Within r2SCAN+rVV10//rev-vdW-DF2, the reaction MoI4* → MoI3* + I* on Si-terminated tetragonal MoSi2(112) precovered with 6.5 CH3 per nm² (1.24 nm² cell) (remark: the same calculation in rev-vdW-DF2 missed its lab check on clean surfaces' barriers; the layer has a lower arrangement that the search missed; the barrier may be far too high, as the path may not begin at the reactant's lowest pose; the surface itself rearranges; the layer rearranges into a higher form than its reference, and a lower one may exist; close to its periodic image, so may depend on the cell's size; may include a further rebuilding of the surface; getting through the layer probably has a higher barrier) is found to have an energy of the transition state relative to the gas-phase reactant of 0.61 eV.